First-principles data

We ran HSE06 on an Os-on-Hf substitution (Os_Hf) in baddeleyite-type HfO2 (N↑ − N↓ equivalent to 0 μB at q = -2 and 1 μB at q = -3) (remark: a lower electronic state was found; one charge is never the lowest (negative U); one vibration describes it poorly; from an extrapolated curve; such barriers missed their lab check, and real ones can be far lower) and found that its electron capture barrier from Marcus theory (initial charge state -2) is 0.37 eV.

We ran HSE06 on an O-on-P substitution (O_P) in Ga1 P1 (N↑ − N↓ equivalent to 0 μB at q = +1 and 1 μB at q = 0) (remark: other motions may carry the capture; this level is far from its measurements; such barriers missed their lab check, and real ones can be far lower) and found that its electron capture barrier from Marcus theory (initial charge state +1) is 0.17 eV.

When a Sc-on-Si substitution (Sc_Si) in β-Si3N4 (N↑ − N↓ equivalent to 1 μB at q = 0 and 0 μB at q = -1) is calculated with HISS (remark: such barriers missed their lab check, and real ones can be far lower), the Marcus-theory energy barrier to hole capture, initial charge -1 is 0.00 eV.

We ran HSE06 on an Os-on-Al substitution (Os_Al) in alpha-Al2O3 (N↑ − N↓ equivalent to 2 μB at q = +1 and 1 μB at q = 0) (remark: such barriers missed their lab check, and real ones can be far lower) and found that its Marcus-theory energy barrier to hole capture, initial charge 0 is 1.45 eV.